First-principles data

the second transition state in the aqueous cleavage of the B-O bond of B(OH)F-OSi(OH)3 (a cluster model of borosilicate glass) by water (helped by H3PO4) (3 further explicit waters, etchant at 1 mol/L, associative path; at this point: H transfer) was studied in B3LYP-D4/C-PCM, where its B(central)–O(leaving) bond length equals 1.462 angstrom and its modulus of the imaginary frequency ω_i equals 272 cm-1.
Within B3LYP-D4/C-PCM, the second transition state in the aqueous cleavage of the B-O bond of B(OH)2-OB(OH)2 (a cluster model of B2O3) by acid hydrolysis with H3O⁺ (3 further explicit waters, etchant at 1 mol/L, associative path; at this point: H transfer) is found to have a B(central)–O(leaving) bond length of 1.540 angstrom and a modulus of the imaginary frequency ω_i of 543 cm-1.
the second transition state in the aqueous cleavage of the B-O bond of B(OH)2-OSi(OH)3 (a cluster model of borosilicate glass) by water (helped by NH3) (3 further explicit waters, etchant at 1 mol/L, associative path; at this point: B-O breaks) was studied in B3LYP-D4/C-PCM, where its B(central)–O(leaving) bond length equals 2.037 angstrom and its modulus of the imaginary frequency ω_i equals 249 cm-1.
the second transition state in the aqueous cleavage of the B-O bond of [B(OH)2(OOH)-OH]⁻ by H2O2 (keeping its O-O bond) (3 further explicit waters, etchant at 1 mol/L, dissociative path; at this point: B-O forms) was studied in B3LYP-D4/C-PCM, where its B(central)–O(leaving) bond length equals 3.634 angstrom, its modulus of the imaginary frequency ω_i equals 151 cm-1, its B-O distance (forming bond) equals 2.278 angstrom and its angle between the forming bond and the leaving-group bond equals 44 °.
Within B3LYP-D4/C-PCM, the first transition state in the aqueous cleavage of the B-O bond of B(OH)2-OSi(OH)3 (a cluster model of borosilicate glass) by HF2⁻ (3 further explicit waters, etchant at 1 mol/L, associative path; at this point: B-F forms and H transfer) is found to have a B(central)–O(leaving) bond length of 1.396 angstrom, a modulus of the imaginary frequency ω_i of 252 cm-1, a B-F distance (forming bond) of 1.982 angstrom and an angle between the forming bond and the leaving-group bond of 98 °.
Within ωB97X-D3(BJ), the reactant complex of the gas-phase ligand exchange Ir(acac)(CO)2 + BCl3 → IrCl(CO)2 + BCl2OC(CH3)(CHC(CH3)(O)) (singlet; acac: acetylacetonate) is found to have a d(B–O) for the bond formed by the reaction of 1.55 angstrom and a bond order (Mayer) of the B–O bond formed on going from reactants to products of 0.66.
Within ωB97X-D3(BJ), the transition state of the gas-phase ligand exchange Co(acac)2 + BH3 → CoH(acac) + BH2OC(CH3)(CHC(CH3)(O)) (quartet path, step 1 of 2; acac: acetylacetonate) is found to have a d(B–O) for the bond formed by the reaction of 1.57 angstrom and a bond order (Mayer) of the B–O bond formed on going from reactants to products of 0.52.
the third transition state in the aqueous cleavage of the B-O bond of B(OH)2-OSi(OH)3 (a cluster model of borosilicate glass) by water (helped by H2SO4) (3 further explicit waters, etchant at 1 mol/L, its parts already together, associative path; at this point: B-O breaks) was studied in B3LYP-D4/C-PCM, where its B(central)–O(leaving) bond length equals 1.797 angstrom and its modulus of the imaginary frequency ω_i equals 101 cm-1.
the product complex of the gas-phase ligand exchange Pt(acac)2 + BH3 → PtH(acac) + BH2OC(CH3)(CHC(CH3)(O)) (singlet; acac: acetylacetonate) was studied in ωB97X-D3(BJ), where its d(B–O) for the bond formed by the reaction equals 1.48 angstrom and its bond order (Mayer) of the B–O bond formed on going from reactants to products equals 1.81.
the intermediate in the aqueous cleavage of the B-O bond of [B(OH)3-OH]⁻ by H2O2 (keeping its O-O bond) (3 further explicit waters, etchant at 1 mol/L, dissociative path; at this point: with the bond broken and nothing in its place) was studied in B3LYP-D4/C-PCM, where its B(central)–O(leaving) bond length equals 5.149 angstrom.
the second transition state for B–O bond cleavage in the B₂O₃ cluster model B(OH)₂-OB(OH)₂ by HF and H₃O⁺ in aqueous solution (3 further explicit waters, etchant at 1 mol/L, its parts already together, associative path; at this point: 2 H transfers) was studied in B3LYP-D4/C-PCM, where its B(central)–O(leaving) bond length equals 1.561 angstrom and its modulus of the imaginary frequency ω_i equals 422 cm-1.
the reactant complex of the gas-phase ligand exchange Al(CH3CH(CH3)O)(CH3)2 + BH3 → AlH(CH3)2 + BH2OCH(CH3)2 (singlet spin state) was studied in ωB97X-D3(BJ), where its d(B–O) for the bond formed by the reaction equals 3.23 angstrom and its bond order (Mayer) of the B–O bond formed on going from reactants to products equals 0.00.